DFT results

formula & symmetry & system & theory & remark & result \\
\hline
Co$_3$Ni$_2$Pd(101) surface & P4/mmm & slab thickness = 9.8 Å & DFT (r2SCAN) & doubtful: it includes the strain energy of another functional's geometry & surface energy σ 2.19 J/m² \\
AlFrPo$_2$ & C2/c & - & hybrid DFT (HSE06) & - & lattice parameter a 8.572 Å; length of lattice vector b 13.84 Å; unit-cell parameter c 6.777 Å; density 6.016 g/cc; mean NN distance 3.080 Å; angle β between the conventional lattice vectors a and c 113.5 ° \\
AgAuPd(100) surface & C2 & slab thickness = 4.6 Å & DFT (r2SCAN) & - & mean NN distance 2.783 Å; film thickness (nucleus to nucleus) 2.509 Å; minimum interatomic distance 2.716 Å \\
Cu$_3$In$_2$Pd$_4$(100) surface & C2/m & slab thickness = 8.0 Å & DFT (PBEsol) & - & WF 4.54 eV \\
F$_6$OsRb$_2$ & Fm$\bar{3}$m & neutral F self-interstitial, cell size N$_{atoms}$ = 36 & DFT (r2SCAN) & - & spin polarization near the Fermi level -95.96 %; total magnetization of the cell 7 μ_B; max. atomic spin moment m$_s$ 1.273 μ_B \\
Cr$_8$W(110) surface & I4/mmm & slab thickness = 18.2 Å & r²SCAN+rVV10 & - & theoretical E$_{gap}$ 0.00 eV \\
BTe$_2$Ti$_4$ & I4/m & - & hybrid DFT (HSE06) & - & electronic density of states near the Fermi level (within about 0.4 eV) 0.626 states/eV per atom \\
Pd$_5$Ti$_2$ & P$\bar{1}$ & neutral Pd vacancy defect (next to 9 Pd and 3 Ti), cell size N$_{atoms}$ = 28 & DFT (r2SCAN) & - & electronic density of states near the Fermi level (within about 0.4 eV) 0.690 states/eV per atom \\
CuAlTe$_2$ (copper aluminium ditelluride) & I$\bar{4}$2d & Mn atom occupying a Cu lattice site, site fraction 1/8 & DFT (PBEsol) & - & energy of substitution 1.33 eV \\
β-CsBiS2 & P21/c & (001) surface, 10.8 Å film & hybrid DFT (HSE06) & - & E$_{vac}$ − E$_{VBM}$ 4.84 eV \\
AgBaMg & P4/nmm & - & hybrid DFT (HSE06) & - & electronic density of states near the Fermi level (within about 0.4 eV) 0.637 states/eV per atom \\
TaWReS$_6$ & Cm, No. 8 & - & vdW-DF2 & - & theoretical minimum direct energy gap 0.893 eV \\
chalcopyrite cadmium silicon diarsenide & I$\bar{4}$2d & Hg atom occupying a Cd lattice site, site fraction 1/10 & DFT (r2SCAN) & - & lattice parameter a 5.916 Å; unit-cell parameter c 10.95 Å; doped-site bond distance d$_{avg}$, averaged over the 4 nearest neighbours 2.653 Å; volumetric strain based on volume per atom 0.046 % \\
Au$_2$InSn$_3$ & P$\bar{6}$m2 & neutral Sn-on-In antisite, cell size N$_{atoms}$ = 36 & DFT (r2SCAN) & - & electronic density of states near the Fermi level (within about 0.4 eV) 0.412 states/eV per atom \\
BSe (boron monoselenide) & Fmm2 & freestanding sheet, number of layers: 1 & DFT (LDA) & - & cleavage energy E$_{cl}$ 0.12 J/m² \\
ordered ZnSiP$_{1.5}$As$_{0.5}$ & C2 & - & HSE03 & - & theoretical widest DOS gap near the Fermi level E$_F$ 1.730 eV; theoretical E$_{gap}$ (HOMO-LUMO) 1.730 eV \\
Al$_3$Fe$_4$ & I4/mmm & - & DFT (PBEsol) & - & compression modulus 133 GPa \\
Al$_{12}$Cr(001) surface & Im$\bar{3}$ & slab thickness = 11.2 Å & rVV10 & doubtful: it includes the strain energy of another functional's geometry & surface energy σ 1.26 J/m² \\
Co$_3$GaGe$_2$ & P6/mmm & neutral Ge vacancy defect, cell size N$_{atoms}$ = 36 & DFT (PBEsol) & - & electronic density of states near the Fermi level (within about 0.4 eV) 0.928 states/eV per atom; spin polarization near the Fermi level -35.36 %; max. atomic spin moment m$_s$ 0.681 μ_B \\
Cu$_2$Lu$_3$MgRh$_3$ & Amm2 & - & PET-OMAD-S (machine-learned potential) & - & formation energy -0.53 eV/atom \\
SrAu2Ga2Sn & - & (11-20) film, about 9 Å thick, with Cd for the outermost Au & DFT (PBEsol) & - & mean NN distance 2.791 Å; z$_{max}$ − z$_{min}$ of the atomic positions 7.298 Å; distance from a substituted site to the nearest host atom in the film 2.697 Å \\
Sc$_5$Si$_3$ & P6$_3$/mcm & neutral Sc vacancy defect (8-fold site), 32-atom supercell, Si-rich conditions & DFT (LDA) & doubtful: it includes the strain energy of another functional's geometry & formation energy E$_f$ 1.88 eV \\
Ag$_3$Al$_4$InLa$_2$ & P$\bar{4}$m2 & Cd atom occupying an Ag lattice site (5-fold site), site fraction 1/12 & DFT (r2SCAN) & - & energy of substitution 0.15 eV \\
ordered Cd$_{0.8}$Hg$_{0.2}$S$_{0.8}$Se$_{0.2}$(100) surface & Imm2 & slab thickness = 8.3 Å & r²SCAN+SOC & doubtful: it includes the strain energy of another functional's geometry & surface energy σ 0.39 J/m² \\